Within HISS + transition-state theory with r2SCAN prefactors, interstitial H in amorphous InGaZnO4 of low density (5.53 g/cm³) (168-atom sample no. 5) (remark: a learned potential made the glass; the activation energy is too high, to judge by measurements) is found to have an activation energy for defect diffusion (charge +1, 100–400 °C) of 1.70 eV and a base-10 logarithm of the diffusivity prefactor D0 in cm²/s in the +1 charge state, 100–400 °C of -1.0.